[RPBE//rev-vdW-DF2] CHCHCH adsorbed on Ni(111) (remark: the same calculation in rev-vdW-DF2 missed its lab check): energy of formation from CH4(g) and H2(g) = 4.22 eV